Calculated properties

Calculations on the (010) face of orthorhombic SnSiO4 in Cmmm (6.4 Å film) with MACE-MPA-0 (machine-learned potential) yield an E_surf of 0.94 J/m².
Calculations on the (001) surface of Ti2NbAl9 in Immm (17.2 Å film) with r2SCAN yield a density of states N(E) averaged over approximately EF ± 0.2 eV of 0.446 states/eV per atom.
With r²SCAN-L, we obtain for cubic Cs2NaWF6 in Fm-3m (remark: doubtful: the average over energy may be far from the value at the Fermi level itself, and can even change the other way) a density of states N(E) averaged over approximately EF ± 0.4 eV of 0.839 states/eV per atom.
With PBEsol+U, we obtain for cubic CaCu3Si4O12 in Im-3 a magnetic moment of 0.15 μB/atom.